Simulation summary

compound, symmetry, case, functional, atomic volume [Å^3/atom]
Au4FeNi2Ru, P4mm, 2:2 superlattice, PET-OMat-S (machine-learned potential), 15